DFT-HSE06 predicts that monoclinic MgIn₂S₂Te₂ (space group C2) has a bulk modulus of 28 GPa.